Computed values

GeSb<sub>2</sub>Se<sub>4</sub> (No. 160), two-dimensional (2D) nanosheet, 1 layer by DFT-HSE06 (remark: doubtful) => CBM depth below vacuum 5.5 eV
Si3GeSn2 (I-4m2), (100) surface, 8.3 Å film, hydrogen-capped by DFT (LDA) => CBM depth below vacuum 3.6 eV
Ta<sub>2</sub>O<sub>5</sub> (tantalum pentoxide) (No. 59), (010) facet, 13.0 Å film by DFT-PBEsol => CBM depth below vacuum 4.8 eV; vs expt.: Ta2O5 (phase not stated): electron affinity 3.3 eV
WSSe (No. 160), two-dimensional (2D) nanosheet, 1 layer by DFT (LDA) (remark: doubtful) => CBM depth below vacuum 4.2 eV
(11-20)-oriented ilmenite-type magnesium metagermanate surface (No. 148), 4.9 Å film by DFT-PBE => CBM depth below vacuum 4.0 eV
GaAl<sub>2</sub>In<sub>3</sub>Se<sub>4</sub>Te<sub>2</sub>, two-dimensional (2D) nanosheet by PBE0@PBE => CBM depth below vacuum 3.5 eV
β-gallium selenide (No. 194), two-dimensional (2D) nanosheet, 2 layers by PBE+D3(BJ) => CBM depth below vacuum 4.0 eV; vs expt.: GaSe (phase not stated): electron affinity 3.35 eV
lead tin sulfide Pb<sub>3</sub>Sn<sub>2</sub>S<sub>5</sub> (No. 12), (010) facet, 4.2 Å film by DFT-PBEsol => CBM depth below vacuum 3.3 eV
ordered In<sub>0.5</sub>Ga<sub>0.5</sub>S<sub>0.5</sub>Se<sub>0.5</sub> (No. 160), two-dimensional (2D) nanosheet, 2 layers by r2SCAN+D3(BJ) (remark: doubtful) => CBM depth below vacuum 4.8 eV
Ca<sub>2</sub>NH (calcium nitride hydride) (No. 164), (10-10) facet, 6.0 Å film by HSE06@PBE => CBM depth below vacuum 1.3 eV
2H-tin disulfide, two-dimensional (2D) nanosheet, 1 layer by DFT (LDA) => CBM depth below vacuum 5.5 eV; vs expt.: SnS2 (P-3m1): electron affinity 4.16 eV (single crystal, 300 K, slight surface contamination, possible band bending, XPS and IPES)
cooperite (platinum(II) sulfide), (101) facet, 12.1 Å film by DFT-r2SCAN => CBM depth below vacuum 4.9 eV